amorphous In-Ga-Zn-O (In:Ga:Zn = 5:1:3), In atom (bonded to 5 O and 1 H; to 5 O without the defect; 2.05 Å from the defect) at interstitial H (charge -1; as H on metal; nearest metals In at 2.0 Å, In at 2.1 Å, In at 2.3 Å, Zn at 2.8 Å and Ga at 3.4 Å)
functional: r2SCAN meta-GGA
remark: not checked against measurements; a learned potential made the glass; usually not the lowest form at this charge; without the cell's charged background, about 0.2 eV higher per unit of positive charge; with the core hole its sign may differ
In 1s XPS binding energy shift (initial-state approximation) referenced to the mean of all In sites in the defect-free film: -0.08 eV
initial-state indium 1s core-electron binding energy minus that of the same atom without the defect: 0.20 eV

Rh(211) with adsorbed BCl2
functional: rev-vdW-DF2
remark: this method missed its lab check; some starts fell apart, so it may be short-lived
ΔEf (vs. HCl(g), BH3(g), H2(g)): -3.54 eV

gas-phase dissociative ionization e⁻ + BCl2(NHMe) → BCl(NHMe)⁺ + Cl + 2 e⁻
functional: PBE0-D3(BJ)//ωB97X-D3(BJ)
remark: not checked against measurements
thermochemical threshold Eth(0 K): 11.81 eV

NH3-assisted Si-O hydrolysis step in aqueous etching of SiO2 (modeled by the Si(OH)3-OSiH3 cluster), 3 further explicit waters, etchant at 1 mol/L, associative path
functional: LC-ωPBE-D3(BJ)/SMD//B3LYP-D4
remark: this method missed its lab check; the change with temperature is unreliable
decadic logarithm of the Eyring–Polanyi rate per bond in s⁻¹ at 80 °C with etchant at 1 mol dm⁻³: 1.5

HfCl4 adsorbed on hydroxylated tetragonal SrTiO3(001), SrO-terminated, with 3.3 OH bridging two Sr and 3.3 lattice OH per nm², coverage 0.83 per nm², intact
functional: r2SCAN+rVV10
remark: the real surface's reconstruction is left out; the surface is metastable, as it has a lower form; a bond of the surface opens
Q_Bader(adsorbate), net: -0.36 e
adsorption-induced change in vacuum level, ΔE_vac: 2.39 eV

Ru(10-11) with adsorbed CH3C(CH)CH3
functional: rev-vdW-DF2
remark: this method missed its lab check
energy of formation from CH4(g) and H2(g): 1.98 eV

aqueous cleavage of the Si-O bond of Si(CH(CH3)2)(OH)2-OSiH3 (a cluster model of a low-k film or a silane's monolayer) by water (helped by H3PO4), 3 further explicit waters, etchant at 1 mol/L, associative path
functional: r2SCAN-D4/SMD//B3LYP-D4
remark: this method missed its lab check
Gibbs free energy of activation ΔG‡ at 25 °C for the greatest climb from the reactants or any previously reached minimum: 92.4 kJ mol⁻¹
decadic logarithm of the Eyring–Polanyi rate per bond in s⁻¹ at 25 °C with etchant at 1 mol dm⁻³: -3.4

rutile SnO2 (space group P42/mnm), Mg at the Sn position (Mg_{Sn}), charge 0, spin 1, about C2v symmetry, nucleus: O with 2 Sn at 2.03 Å and 1 Mg at 2.07 Å, 2.89 Å from the atom with the most spin, mean of 2 alike
functional: PBEsol on HSE06 geometries
remark: not a gapped ground state in this method
Fermi contact hyperfine coupling a_iso of ¹⁷O: -1.51 MHz
¹⁷O anisotropic hfi parameter (A∥ − a)/2: -5.86 MHz
¹⁷O quadrupole coupling constant: 4.37 MHz
site spin magnetisation (Voronoi-cell integration): 0.091 electrons

dissociation of adsorbed NH3 into NH2* and H* on Si-terminated t-MoSi2(112) (tetragonal)
functional: rev-vdW-DF2
nitrogen-hydrogen distance in the activated complex (bond being broken): 1.47 Å
transition-state imaginary-mode wavenumber with immobile slab atoms, sign dropped: 1193 cm^-1
q_ads(TS), net Bader charge: -0.56 e
ZPE difference between transition state and initial state: -0.21 eV

amorphous Al2O3 with 7.2 OH per 100 Å² of surface, tetrakis(dimethylamido)molybdenum adsorbed on a full inhibitor layer of acetylacetone (enol) (bound by Hacac + OH* → C5H7O2* + H2O; 3.6 per nm²), less one molecule per cell,, 1.11 nm² cell, gas at 10 Pa
functional: transition-state theory on optB88-vdW//r2SCAN+rVV10
remark: not checked against measurements; one patch of a glass that a learned potential made; the slab has a lower form; with estimated vibrations
log₁₀ of the equilibrium fractional surface coverage of the undissociated molecule at 250 °C, reactions excluded: -5.6

3C-SiC (space group F-43m) with 1.56% of the Si atoms replaced by Ga (7.6×10²⁰ cm⁻³), periodic array of neutral dopants, at the undoped r2SCAN lattice, no spin-orbit coupling
functional: r2SCAN meta-GGA
remark: not checked against measurements
εv − εF for the undoped host with a jellium background at matched hole concentration: 0.096 eV

Sm-doped monoclinic Hf0.5Zr0.5O2 (P21/c) with Sm on 12.5% of cation sites and charge-compensating vacancies on 3.12% of O sites, stress-free, one quasi-random Hf14Zr14Sm4O62 cell
functional: r2SCAN meta-GGA
remark: not checked against measurements
average ion-clamped dielectric constant ε∞: 4.60

Ir(211) with adsorbed COH
functional: RPBE//rev-vdW-DF2
remark: the same calculation in rev-vdW-DF2 missed its lab check
ΔEf (vs. CH4(g), H2O(g), H2(g)): 1.19 eV

non-crystalline InGaZnO4 formed by cooling at 3 kelvin per picosecond, O atom (neighbours Ga at 1.81 Å (which has 4 O), Zn at 1.98 Å (4 O), In at 2.10 Å (5 O); 3.25 Å from the defect) at an O vacancy (charge +1; the missing O was bonded to 2 In and 1 Ga; nearest metals Ga at 1.7 Å, In at 1.9 Å, In at 2.4 Å, Zn at 3.2 Å and Zn at 3.3 Å)
functional: r2SCAN meta-GGA
remark: not checked against measurements; a learned potential made the glass; this form is never the stable one in HSE06
¹⁷O isotropic hyperfine coupling constant: -39.9 MHz
principal value of A(¹⁷O) with the smallest magnitude: -28.1 MHz
intermediate-magnitude principal value of the ¹⁷O hyperfine tensor: -28.2 MHz
oxygen-17 principal hyperfine parameter A of largest magnitude: -63.5 MHz

α-GaN, P interstitial (P_{i})
functional: DD-RSH-CAM
remark: the guest may have taken a host atom's site
closest phosphorus–nitrogen distance, charge state +5: 1.66 Å

amorphous form of Ga2O3, Ga atom (bonded to 5 O; 3.48 Å from the defect) at an O vacancy holding one H (charge +1; as H on metal; the missing O was bonded to 3 Ga; nearest metals Ga at 1.7 Å, Ga at 1.9 Å, Ga at 2.5 Å, Ga at 3.1 Å and Ga at 3.5 Å)
functional: LAK on r2SCAN geometries
remark: such values missed their lab check; a learned potential made the glass
C_Q(⁷¹Ga): -14.7 MHz